Computed values

A substitutional nitrogen atom in germanium-I (at the measured lattice, charge 0, spin 1/2, about C3v symmetry, nucleus: Ge with 4 Ge at 2.45 to 2.46 Å, 8.26 Å from the atom with the most spin, mean of 6 alike) was studied in HSE (remark: probably depends on the cell's size; sensitive to the k-mesh), where its N↑ − N↓ in the atom's Voronoi cell equals 0.006 electrons, its PAW-sphere s spin population of the atom equals 0.002 electrons and its p-orbital spin population in the atom's PAW sphere equals 0.001 electrons.
Within r²SCAN, O at the Σ5 (210)[001] symmetric tilt grain boundary in fcc Cu (one solute atom per 0.86 nm²) (remark: only its sign was checked against measurements) is found to have a free-surface minus interface segregation energy per solute atom (Rice-Wang, negative = embrittling), with the most stable site on either fracture surface of -0.98 eV and a segregation-induced change in ideal work of fracture per unit area, solute at its most stable site on either fracture surface of -0.18 J/m2.
Within HSE06 on r2SCAN geometries, an In atom (bonded to 4 O; to 5 O without the defect; 3.88 Å from the defect) at an O vacancy (charge +2; the missing O was bonded to 1 In and 2 Ga; nearest metals Ga at 1.9 Å, Ga at 2.0 Å, In at 2.6 Å, In at 3.0 Å and Zn at 3.5 Å) in low-density a-InGaZnO4 model with ρ = 5.24 g·cm⁻³ (remark: such values missed their lab check, which had only other elements; a learned potential made the glass) is found to have a ¹¹⁵In quadrupolar coupling constant C_Q of -402 MHz.
Copper substituting for silicon in sinoite (disilicon dinitride oxide) (in its lowest form at each charge) was studied in DD-r2SCAN (remark: the supercell may bias an open shell's anisotropy; not checked against measurements), where its algebraically smallest eigenvalue of Pij, the elastic dipole tensor, in the -2 charge state with EF at the valence-band edge (positive if the crystal expands) equals 9.2 eV, its intermediate principal value of the elastic dipole tensor (positive = expansive) for charge state -2, Fermi level at the VBM equals 11.4 eV and its largest principal value of the elastic dipole tensor in charge state -2 with the Fermi level at the VBM (positive for lattice expansion) equals 19.1 eV.
The reaction O-H* + (O)2Hf(NMe2)2* → (O)3Hf(NMe2)* + HNMe2 (later ligand exchange; following O-H* + Hf(NMe2)4 → O-Hf(NMe2)3* + HNMe2 and then O-H* + O-Hf(NMe2)3* → (O)2Hf(NMe2)2* + HNMe2; the grafted Hf is bonded to four O of the surface) on hydroxylated m-HfO2(-111) (2.3 terminal OH nm⁻², 2.3 bridging OH nm⁻²) (1.31 nm² cell) was studied in transition-state theory on ωB97M-V//r2SCAN+rVV10 (remark: r2SCAN+rVV10 missed its lab check on barriers; may be largely strain; the products lie above the transition state), where its log10(k/s⁻¹) from the start of the reaction path at 100 °C equals 1.4, its log10(k/s⁻¹) from the start of the reaction path at 200 °C equals 3.7, its log10(k/s⁻¹) from the start of the reaction path at 300 °C equals 5.2 and its log10(k/s⁻¹) from the start of the reaction path at 400 °C equals 6.3.
Beryllium substituting for silicon in 4H-silicon carbide (space group P6_3mc) (in its lowest form at each charge) was studied in DD-r2SCAN (remark: the spin is unsure; not checked against measurements), where its (0/-1) acceptor level above the valence band equals 0.56 eV, its pressure coefficient of ε(0/-1) − EV equals 1 meV/GPa and its pressure derivative of the (0/-1) level depth below the conduction-band minimum equals 2 meV/GPa. In the lab, SiC (6H, P63mc) shows a defect level above the valence band of 0.6 eV (for Be, acceptor, deep Be centres with adjacent C vacancy).
CH3NH* dissociation into CH3* and NH* on Ru(10-15) was studied in harmonic transition-state theory on RPBE//rev-vdW-DF2, where its log10 kf(200 °C) in s⁻¹ equals -3.0, its log10 kf(300 °C) in s⁻¹ equals -0.1, its log10 kf(400 °C) in s⁻¹ equals 1.9 and its log10(k_rev/s⁻¹) at 300 °C, per site at unit coverages equals -3.8.
gaseous Mo(CO)5(thf) (thf: tetrahydrofuran) was studied in PBE0-D3(BJ), where its shortest center-to-ligand Mo-C distance equals 1.953 Å, its d_max(Mo-C), center to ligand equals 2.040 Å, its Mo-O bond length (central atom to ligand) equals 2.285 Å, its IAO net atomic charge on the central molybdenum atom equals 0.27 e and its q(Mo) of the central atom from Bader analysis equals 1.36 e.
the aqueous cleavage of the Sn-O bond of Sn(OH)3-OSn(OH)2CH3 (a cluster model of a tin-oxo resist) by F⁻ (3 further explicit waters, etchant at 1 mol/L, a path on which the metal first binds the new group) was studied in ωB97M-V/C-PCM//B3LYP-D4 (remark: this method missed its lab check; includes the metal's uptake of water; the metal may hold too few waters; forms with a further bridge, which can be much lower, were left out), where its free energy of the pre-reaction complex with respect to the isolated reactants at 25 °C equals -34.3 kJ mol⁻¹, its ΔG at 25 °C from the separated reactants to the first transition state (Sn–F bond formation with hydrogen transfer) equals -29.9 kJ mol⁻¹, its G_rel of the intermediate after coordination of a new non-water ligand to the metal and before bond cleavage (25 °C, reference: separated reactants) equals -89.1 kJ mol⁻¹, its Gibbs energy at 25 °C of the second transition state, where the tin–oxygen bond breaks, referenced to infinitely separated reactants equals -36.3 kJ mol⁻¹ and its free energy of the product complex with respect to the isolated reactants at 25 °C equals -44.1 kJ mol⁻¹.
gaseous SnCl3(NHEt) was studied in PBE0-D3(BJ), where its shortest center-to-ligand Sn-Cl distance equals 2.305 Å, its d_max(Sn-Cl), center to ligand equals 2.317 Å, its Sn-N bond length (central atom to ligand) equals 1.998 Å, its IAO net atomic charge on the central tin atom equals 1.35 e and its q(Sn) of the central atom from Bader analysis equals 2.08 e.
Within PBE0-D3(BJ), the gas-phase reaction In(triaz)3 → In(triaz)2 + triaz (triaz: 1,3-diisopropyltriazenido) is found to have an initial-state In-N bond length for the ligand that is lost of 2.260 Å, a cumulative Wiberg-Mayer bond order of the leaving ligand to the remaining fragment of 0.89, a q_Bader(leaving ligand) in the reactant of -0.59 e and a vertical electronic dissociation energy (unrelaxed fragments) of 364 kJ mol⁻¹.
gaseous YOBr (name: bromooxoyttrium) was studied in ωB97X-D3(BJ), where its harmonic vibrational frequency of mode 1 of 3 (ascending order) equals 112 1/cm, its harmonic vibrational frequency of mode 2 of 3 (ascending order) equals 263 1/cm and its harmonic vibrational frequency of mode 3 of 3 (ascending order) equals 886 1/cm.
the fragmentation of an isolated TiF3(NH2) molecule into TiF3⁻ and NH2 upon electron attachment was studied in CCSD(T)//ωB97X-D3(BJ) (remark: not checked against measurements; spin-contaminated), where its thermodynamic threshold (T = 0 K) equals 2.64 eV.
Within scalar-relativistic ωB97M-V, an isolated pair of neutral K and W atoms (lowest electronic state found, head-on collision, by centre-of-mass energy) (remark: not checked against measurements; lacks spin-orbit coupling, which matters here) is found to have a turning-point distance for a collision energy of 1 eV of 2.174 Å, a turning-point distance for a collision energy of 3 eV of 1.961 Å, a turning-point distance for a collision energy of 10 eV of 1.662 Å, a turning-point distance for a collision energy of 30 eV of 1.385 Å and a turning-point distance for a collision energy of 100 eV of 1.086 Å.
the dissociative attachment process e + InH2F → H + InHF⁻ in the gas phase was studied in B2GP-PLYP-D3(BJ)//ωB97X-D3(BJ) (remark: not checked against measurements), where its thermodynamic threshold (T = 0 K) equals 0.86 eV.
a (11-20)-cut slab of B4 (wurtzite, P63mc) GaN with 10 cationic layers and vacuum on both sides (with 3 HF taken up on each face per 29 Å² cell) was studied in one-shot HSE06 on r2SCAN+rVV10 orbitals and geometries (remark: not checked against measurements; some molecules are loosely bound and turn easily; sensitive to the arrangement of H; the k-mesh can miss a band edge), where its ionisation potential referenced to the higher of the two faces' vacuum levels equals 8.40 eV, its ionization energy (IE) on the side with the lower vacuum energy equals 7.14 eV, its electron affinity referenced to the higher of the slab's two vacuum levels equals 4.85 eV, its electron affinity χ at the face with the lower vacuum level equals 3.59 eV and its computed energy gap (counting any surface states) equals 3.5 eV.
The etch step (*O)2Si(OH)2 + HCOOH(g) → (*O)Si(OCHO)(OH)2 + *OH (HCOOH breaking the Si-O back bond; once the site has reacted with 1 H2O) on amorphous SiO2 with a surface OH concentration of 4.1 × 10¹⁴ cm⁻² (at the Si that starts bonded to O at 1.61, O at 1.63, O at 1.63 and O at 1.63 Å, whose 1.63 Å bond breaks, 1.45 nm² cell) was studied in HSE06-D3(BJ)//r2SCAN+rVV10 (remark: one patch of a glass that a learned potential made; one site of one small amorphous model; the surface is metastable, as it has a lower form), where its computed pre-reaction bandgap of the thin slab with surface states equals 7.39 eV, its pre-reaction highest occupied energy level of the slab with respect to vacuum equals -9.02 eV, its E_LUMO − E_vac of the slab before reaction equals -1.63 eV, its computed thin-slab band gap including surface states at the transition state equals 7.15 eV and its computed Eg of the thin slab with adsorbed products, surface states included equals 7.27 eV.
the complexation reaction [CoF2(H2O)4] + F⁻ → [CoF3(H2O)2]⁻ + 2 H2O in water was studied in LC-ωPBE-D3(BJ)/SMD//B3LYP-D4 with no outer waters (remark: the same calculation in ωB97M-V/SMD missed its lab check; the method's mean absolute error on like measurements is 8.8 log units), where its log10 of the association constant at 25 °C equals 11.0.
CH2C(CH)OH adsorbed on Ni(111) was studied in optB88-vdW//rev-vdW-DF2 (remark: the same calculation in rev-vdW-DF2 missed its lab check), where its E_f [CH4(g)/H2O(g)/H2(g) reference] equals 3.10 eV.
star-C4 adsorbed on Ni-terminated δ-Ni2Si(100) (axes b < a < c) (star-C4: three bare carbon atoms around a fourth) was studied in optB88-vdW//rev-vdW-DF2 (remark: the same calculation in rev-vdW-DF2 missed its lab check; the surface itself rearranges), where its formation energy ΔEf with respect to gaseous CH4 and H2 equals 8.90 eV.
A vacancy–nitrogen defect pair (V_O–N_O) in theta-aluminium oxide (in its lowest form at each charge) was studied in HSE (remark: not checked against measurements), where its variation in defect formation energy with Fermi level at the top of the valence band, charge state -1, isotropic volume change of -1.5% equals 28 meV, its variation in defect formation energy with Fermi level at the top of the valence band, charge state -1, isotropic volume change of +1.5% equals -34 meV, its change in defect formation energy at -2% biaxial strain in the (001) plane for charge state -1, with the Fermi level at the VBM equals 31 meV, its change in defect formation energy at +2% biaxial strain in the (001) plane for charge state -1, with the Fermi level at the VBM equals -49 meV, its change in defect formation energy at -1% strain under uniaxial stress along [100], charge state -1, Fermi level at the VBM equals 45 meV and its change in defect formation energy at +1% strain under uniaxial stress along [100], charge state -1, Fermi level at the VBM equals -49 meV.
Within r2SCAN+rVV10, a freestanding (111)-oriented ZrO2 thin film 5 cation layers thick, cut from the ferroelectric orthorhombic Pca2_1 phase (polar axis c, with 1 H2O taken up on each face and 1 × (H⁺ taken off on the positive face and H⁺ added on the negative face) per 46 Å² cell) (remark: not checked against measurements; sensitive to the arrangement of H; the k-mesh can miss a band edge) is found to have an ionization potential (IP) on the positive-polarization side of 6.52 eV, an ionisation potential at the negatively polarised face of 6.50 eV, a depth of the conduction band minimum below the vacuum level of the positive polar face of 2.43 eV, an Eea (negatively polarised face) of 2.41 eV and a computed energy gap (counting any surface states) of 4.1 eV.
Within PBEsol ΔSCF on r2SCAN geometries, a vacancy–silicon defect pair (V_O–Si_Hf) in ordered Hf0.5Zr0.5O2 (space group Pc) (polar orthorhombic phase, Hf and Zr in alternate (001) planes, charge -2, on the O site with 2 Hf at 2.04 to 2.13 Å and 1 Zr at 2.17 Å, atom: Hf with 6 O at 2.05 to 2.42 Å and 1 Si at 2.89 Å, 2.1 Å from the defect) (remark: such values missed their lab check, which had only other elements; the frozen core may make Hf's shifts 10 to 20% too large) is found to have a Hf 4f XPS chemical shift relative to the defect-free host of -0.85 eV.
the gas-phase reaction GaH2(NEtMe) → GaH3 + MeN=CHMe was studied in transition-state theory on ωB97M-V//PBE0-D3(BJ) (remark: not checked against measurements), where its log10 of the high-pressure-limit rate constant in s⁻¹ at 200 °C equals -3.4, its log10 of the high-pressure-limit rate constant in s⁻¹ at 300 °C equals -0.5 and its log10 of the high-pressure-limit rate constant in s⁻¹ at 400 °C equals 1.5.